According to PET-OMat-S (machine-learned potential), AlRu2Mo (space group P4/mmm, tetragonal) has a modulus of rigidity (Hill average) of 113.9 GPa, a Hill-averaged Young's modulus of 295.0 GPa, a C11 of 336.6 GPa, a C12 of 189.7 GPa, a C13 of 187.7 GPa and a C33 of 350.6 GPa.
At the PET-OMat-S (machine-learned potential) level, Hf4K3CsTe8 (space group R3m, rhombohedral) shows a modulus of rigidity (Hill average) of 17.28 GPa, a Hill-averaged Young's modulus of 43.95 GPa, a C11 of 52.66 GPa, a C12 of 17.72 GPa, a C13 of 23.11 GPa and a C33 of 56.89 GPa.
According to PET-OMat-S (machine-learned potential), CoLa2SiGe (space group Cm, monoclinic) has a modulus of rigidity (Hill average) of 29.59 GPa, a Hill-averaged Young's modulus of 78.15 GPa, a Γ-point frequency of the computational cell's topmost phonon branch of 317.3 cm^-1, an energy relative to the composition-weighted average of La2CoGe2 and La2CoSi2 in their C2/m forms of 2.402 meV atom⁻¹, a ν (Hill average) of 0.321 and a speed of sound (longitudinal, polycrystalline) of 4.194 km s⁻¹.
At the EAM (force field) level, AgCu4Pt (space group C2/m, monoclinic) (remark: doubtful: it relaxed to a cell whose proportions differ from the given one's by over 8%) shows a modulus of rigidity (Hill average) of 27.06 GPa, a Hill-averaged Young's modulus of 74.93 GPa, a Γ-point frequency of the computational cell's topmost phonon branch of 240.2 cm^-1, an energy relative to the composition-weighted average of PtCu5 and PtAg5 in their C2/m forms of 20.69 meV atom⁻¹, a ν (Hill average) of 0.384 and a speed of sound (longitudinal, polycrystalline) of 3.495 km s⁻¹.
At the PET-MAD-S 1.6 (machine-learned potential) level, Ga5AuTi6 (space group Immm, orthorhombic) shows a modulus of rigidity (Hill average) of 61.59 GPa, a Hill-averaged Young's modulus of 157.5 GPa, a ν (Hill average) of 0.278, a speed of sound (longitudinal, polycrystalline) of 5.215 km s⁻¹, a v_t (polycrystal) of 2.890 km s⁻¹ and a θ_D from elastic constants of 383.4 K.
According to LDA, α-Mg2C3 has a modulus of rigidity (Hill average) of 44.85 GPa, a Hill-averaged Young's modulus of 116.5 GPa, a ν (Hill average) of 0.299, a speed of sound (longitudinal, polycrystalline) of 8.296 km s⁻¹, a v_t (polycrystal) of 4.445 km s⁻¹ and a θ_D from elastic constants of 638.8 K.
At the MACE-MPA-0 (machine-learned potential) level, Au2SrBa3O (space group Immm, orthorhombic) shows a modulus of rigidity (Hill average) of 16.41 GPa, a Hill-averaged Young's modulus of 42.08 GPa, a Γ-point frequency of the computational cell's topmost phonon branch of 215.5 cm^-1, a ν (Hill average) of 0.282, a speed of sound (longitudinal, polycrystalline) of 2.889 km s⁻¹ and a v_t (polycrystal) of 1.592 km s⁻¹.
According to MACE-MPA-0 (machine-learned potential), BiSrK (space group P6_3/mmc, hexagonal) has a modulus of rigidity (Hill average) of 12.15 GPa, a Hill-averaged Young's modulus of 30.51 GPa, a C11 of 36.88 GPa, a C12 of 16.79 GPa, a C13 of 12.67 GPa and a C33 of 30.98 GPa.
At the MACE-MPA-0 (machine-learned potential) level, Y2CaO4 (space group Fd-3m, cubic) shows a modulus of rigidity (Hill average) of 42.83 GPa, a Hill-averaged Young's modulus of 113.3 GPa, a C11 of 144.4 GPa, a C12 of 87.60 GPa, a C44 of 56.45 GPa and a ν (Hill average) of 0.323.
According to PET-OMat-S (machine-learned potential), AuAg3Pd20 (space group I4/mmm, tetragonal) has a modulus of rigidity (Hill average) of 39.89 GPa, a Hill-averaged Young's modulus of 109.9 GPa, a Γ-point frequency of the computational cell's topmost phonon branch of 206.2 cm^-1, an energy relative to the composition-weighted average of Pd5Au and Pd5Ag in their P4/mmm forms of -2.697 meV atom⁻¹, a ν (Hill average) of 0.377 and a speed of sound (longitudinal, polycrystalline) of 4.163 km s⁻¹.
According to PET-OMat-S (machine-learned potential), Fe3B2 (space group P4/mbm, tetragonal) has a modulus of rigidity (Hill average) of 115.2 GPa, a Hill-averaged Young's modulus of 294.1 GPa, a C11 of 356.3 GPa, a C12 of 141.4 GPa, a C13 of 175.6 GPa and a C33 of 285.1 GPa.
According to EAM (force field), TaTi3Mo5 (space group Cm) has a modulus of rigidity (Hill average) of 85.10 GPa, a Hill-averaged Young's modulus of 222.2 GPa, a Γ-point frequency of the computational cell's topmost phonon branch of 293.6 cm^-1, an energy relative to the composition-weighted average of Ti4Mo5 and Ta4Mo5 in their Fmmm forms of 21.07 meV atom⁻¹, a ν (Hill average) of 0.305 and a speed of sound (longitudinal, polycrystalline) of 5.795 km s⁻¹.
According to EAM (force field), AgAu2Pd6 (space group C2/m, monoclinic) has a modulus of rigidity (Hill average) of 40.28 GPa, a Hill-averaged Young's modulus of 112.2 GPa, a ν (Hill average) of 0.392, a speed of sound (longitudinal, polycrystalline) of 4.082 km s⁻¹, a v_t (polycrystal) of 1.718 km s⁻¹ and a θ_D from elastic constants of 232.4 K.
According to PBEsol, TiWO4 (space group I-4m2, tetragonal) has a modulus of rigidity (Hill average) of 108.8 GPa, a Hill-averaged Young's modulus of 275.4 GPa, a C11 of 635.8 GPa, a C12 of 129.2 GPa, a C13 of 46.16 GPa and a C33 of 251.1 GPa.
At the r2SCAN level, PbSbO2I (space group P21/m) shows a modulus of rigidity (Hill average) of 12.27 GPa, a Hill-averaged Young's modulus of 31.79 GPa, a ν (Hill average) of 0.295, a speed of sound (longitudinal, polycrystalline) of 2.538 km s⁻¹ and a v_t (polycrystal) of 1.369 km s⁻¹.
According to r2SCAN, AlCoTaLi (space group F-43m, cubic) has a modulus of rigidity (Hill average) of 113.0 GPa, a Hill-averaged Young's modulus of 276.0 GPa, a C11 of 286.4 GPa, a C12 of 104.3 GPa, a C44 of 130.5 GPa and a ν (Hill average) of 0.221.
According to PET-OMat-S (machine-learned potential), TaNi4Al5 (space group P4/mmm) has a modulus of rigidity (Hill average) of 75.58 GPa, a Hill-averaged Young's modulus of 195.6 GPa, a C11 of 230.0 GPa, a C12 of 109.8 GPa, a C13 of 137.3 GPa and a C33 of 196.7 GPa.
According to MACE-MPA-0 (machine-learned potential), SrCa3AgPd3 (space group Pmm2) has a modulus of rigidity (Hill average) of 18.49 GPa, a Hill-averaged Young's modulus of 48.72 GPa, a Γ-point frequency of the computational cell's topmost phonon branch of 182.6 cm^-1, an energy relative to the composition-weighted average of SrCa3Pd4 and SrCa3Ag4 in their P4/mmm forms of 0.549 meV atom⁻¹, a ν (Hill average) of 0.317 and a speed of sound (longitudinal, polycrystalline) of 3.533 km s⁻¹.
According to PET-OMat-S (machine-learned potential), GaFe8Sc3 (space group R3m, rhombohedral) has a modulus of rigidity (Hill average) of 64.29 GPa, a Hill-averaged Young's modulus of 152.7 GPa, a C11 of 170.1 GPa, a C12 of 38.44 GPa, a C13 of 33.31 GPa and a C33 of 181.7 GPa.
At the SOGGA level, YRhZn4 (space group F-43m) shows a modulus of rigidity (Hill average) of 70.96 GPa, a Hill-averaged Young's modulus of 179.7 GPa, a C11 of 226.4 GPa, a C12 of 78.78 GPa, a C44 of 69.12 GPa and a ν (Hill average) of 0.266.
At the B3LYP+SOC level, ordered AlSb0.5P0.5 (space group P-4m2, tetragonal) shows a modulus of rigidity (Hill average) of 41.88 GPa, a Hill-averaged Young's modulus of 103.1 GPa, a ν (Hill average) of 0.231, a speed of sound (longitudinal, polycrystalline) of 5.945 km s⁻¹, a v_t (polycrystal) of 3.516 km s⁻¹ and a θ_D from elastic constants of 394.8 K.
At the PET-OMAD-S (machine-learned potential) level, ordered Ta0.5Nb0.5C (space group I4_1/amd, tetragonal) shows a modulus of rigidity (Hill average) of 142.2 GPa, a Hill-averaged Young's modulus of 366.6 GPa, a C11 of 602.2 GPa, a C12 of 135.2 GPa, a C13 of 133.1 GPa and a C33 of 597.3 GPa.
At the MACE-MPA-0 (machine-learned potential) level, Sc2Hf2Zr (space group R-3m) shows a modulus of rigidity (Hill average) of 33.78 GPa, a Hill-averaged Young's modulus of 85.45 GPa, a C11 of 126.8 GPa, a C12 of 39.82 GPa, a C13 of 22.51 GPa and a C33 of 123.5 GPa.
At the r2SCAN level, Cd2OS (space group I-42d, tetragonal) shows a modulus of rigidity (Hill average) of 16.49 GPa, a Hill-averaged Young's modulus of 46.33 GPa, a C11 of 91.59 GPa, a C12 of 75.48 GPa, a C13 of 75.96 GPa and a C33 of 91.78 GPa.